First-principles data

Within r2SCAN+rVV10, CuCdSi3As5 (space group P1, #1) is found to have a net magnetic moment of 0.0 μB per atom.
Mn3RuGaSb5 (space group P3m1, #156) was studied in r2SCAN+rVV10 (remark: the magnetic order is undecided), where its net magnetic moment equals 1.1 μB per atom.
Within r2SCAN, the (121) surface of orthorhombic-I ZrO2 (space group Pbca) is found to have an ionization potential of 7.0 eV.
NbAsS5 (space group P-1, #2) was studied in r2SCAN+rVV10, where its formation energy equals -0.6 eV per atom.